First-principles data

HSE06 predicts that a Pb_{Se}⁰ center (site 2 of 2) in Pb8S5Se3 (space group P-1) (32-atom supercell, elemental reference states) (remark: doubtful: it includes the strain energy of another functional's geometry) has an E_form of 3.5 eV.

PBEsol gives a Vac_{Ga}⁰ center (site 3 of 4) in AlGa2P2As (space group P1) (24-atom supercell, elemental reference states) (remark: doubtful) an E_form of 3.8 eV.

PET-OMat-S (machine-learned potential) predicts that an In_{Ag}⁰ center in Sr-Ag-In compound SrAgIn2 (space group Cmcm) (32-atom supercell, elemental reference states) has an E_form of 0.0 eV.

HSE06 predicts that a Vac_{Se}⁰ center (site 2 of 3) in Ba2Se3S (space group P1) (36-atom supercell, elemental reference states) (remark: doubtful: it includes the strain energy of another functional's geometry) has an E_form of 0.8 eV.